Calculated properties

At the rev-vdW-DF2 level, ScInAsCl (R3m) shows a lowest zone-centre optic mode frequency (negative when imaginary) of 45.71 cm^-1.

According to DFT (PBE), TiMg2GeO6 (R3) has a lowest zone-centre optic mode frequency (negative when imaginary) of 188.2 cm^-1.